According to GFN1-xTB (tight binding), B3 BeSe (-0.8% biaxial strain in the (110) plane) has an energy relative to the unstrained cell of 1.471 meV/atom and a mean in-plane stress, positive in tension of -1.768 GPa.
According to r²SCAN, BC8 Si (+1.8% shear strain between [001] and [110]) has an energy relative to the unstrained cell of 1.331 meV/atom and a shear stress of 1.323 GPa.
According to GGA-PBEsol, rhombohedral HgMgLi2F6 in R3, No. 146 (+2% uniaxial strain along [0001]) has an energy relative to the unstrained cell of 0.794 meV/atom and a uniaxial stress, positive in tension of 1.126 GPa.
At the PET-OMat-S (machine-learned potential) level, orthorhombic CoPS in Pmn2_1, No. 31 (+1% uniaxial strain along [100]) shows an energy relative to the unstrained cell of 0.816 meV/atom and a uniaxial stress, positive in tension of 1.909 GPa.
According to PET-MAD-S 1.6 (machine-learned potential), monoclinic ZrLiNaSe3 in C2/m, No. 12 (-0.8% biaxial strain in the (001) plane) has an energy relative to the unstrained cell of 0.792 meV/atom and a mean in-plane stress, positive in tension of -0.714 GPa.
At the PBEsol+D3(BJ) level, orthorhombic Cu2GeS2Te in Imm2, No. 44 (+2% uniaxial strain along [010]) shows an energy relative to the unstrained cell of 2.183 meV/atom and a uniaxial stress, positive in tension of 1.782 GPa.
At the r2SCAN+D4 level, LaLuCu2O2Se2 in P4mm (+2% biaxial strain in the (100) plane, other dimensions held) shows an energy relative to the unstrained cell of 8.350 meV/atom and a mean in-plane stress, positive in tension of 3.816 GPa.
According to r²SCAN, cubic BiAgSrBa in F-43m, No. 216 (+4.5% biaxial strain in the (111) plane, other dimensions held) has an energy relative to the unstrained cell of 28.35 meV/atom and a mean in-plane stress, positive in tension of 2.584 GPa.
At the HSE level, trigonal B4N2PAs in P3m1, No. 156 (+1.5% shear strain between [11-20] and [0001]) shows an energy relative to the unstrained cell of 1.024 meV/atom and a shear stress of 2.398 GPa.
According to GGA-PBEsol, cubic Li2O in Fm-3m, No. 225 (-1.5% biaxial strain in the (110) plane) has an energy relative to the unstrained cell of 2.805 meV/atom and a mean in-plane stress, positive in tension of -3.137 GPa.
At the GGA-PBEsol level, rhombohedral Zn4Hg2S5Se in R3m, No. 160 (-1% biaxial strain in the (0001) plane) shows an energy relative to the unstrained cell of 1.585 meV/atom and a mean in-plane stress, positive in tension of -1.183 GPa.
At the BLYP level, monoclinic Li3PTeSe3 in Cm, No. 8 (+0.75% biaxial strain in the (100) plane) shows an energy relative to the unstrained cell of 0.360 meV/atom and a mean in-plane stress, positive in tension of 0.338 GPa.